Computed values

- monoclinic HfO2(-111) hydroxylated to 2.3 bridged and 2.3 terminal OH groups/nm², Hf atom (in C8H19HfO3; bonded to 3 O, and to 2 O of the surface) of the adsorbed product of the step O-Hf(OtBu)3* + H2O → O-Hf(OH)(OtBu)2* + tBuOH (earlier: Hf(OtBu)4 binds at O-H and loses OtBu as tBuOH), coverage 0.76 per nm²: HSE06 ΔSCF on r2SCAN+rVV10 geometries (remark: its lab check passed, but had no case like this; the product may have lower forms; less sure for a transition metal in a compound) Hf 4f7/2 relative binding energy (substrate line set to zero) 0.07 eV